Computed values

| crystal | case | theory | remark | result |
|---|---|---|---|---|
| amorphous SiO2 surface with 4.1 OH groups per nm² | band of the symmetric Si-C stretch of CH3 bonded to Si (mixed with the motion of the slab's own bonds; one mode per cell) at the reacting site after the step O-H* + SiMe3(OEt) → O-SiMe3* + EtOH, 1.5 nm² cell | r2SCAN+rVV10 | one small patch, and a learned potential made the glass; the product may have lower forms | mean internuclear distance r of the bonds taking part in the stretch 1.856 Å; axial component of the bond's Cartesian interatomic force constant 15.6 eV/Å² |
| (001) face of silicon (2×1 structure, rest of the surface covered with H) | band of the antisymmetric Ge-H stretch of GeH3 bonded to Ge (4 modes per cell) at the reacting site after the step Ge2H6(g) → GeH3* + GeH3* (at the two atoms of one dimer (bare Ge and bare Ge)), 2.4 nm² cell | r2SCAN+rVV10 | the product may have lower forms | mean internuclear distance r of the bonds taking part in the stretch 1.529 Å; axial component of the bond's Cartesian interatomic force constant 15.7 eV/Å² |
| (0001) face of beta-Si3N4 carrying 6.0 NH2 sites and 6.0 NH sites per nm² | band of the antisymmetric N-H stretch of weakly hydrogen-bonded NH2 bonded to Si (2 modes per cell) at the reacting site after the step N-H* + Hf(MeCp)2Me(OMe) → N-Hf(MeCp)2(OMe)* + CH4, 1.5 nm² cell | rev-vdW-DF2 | the product may have lower forms | mean internuclear distance r of the bonds taking part in the stretch 1.021 Å |
| hydroxyl-terminated α-Al2O3(0001) (15.3 μ-OH/nm²) | band of the antisymmetric C-H stretch of CH3 bonded to Si (6 modes per cell) at the reacting site after the step O-H* + SiMe3(NMe2) → O-SiMe3* + HNMe2, 1.4 nm² cell | rev-vdW-DF2 | the product may have lower forms | mean internuclear distance r of the bonds taking part in the stretch 1.103 Å |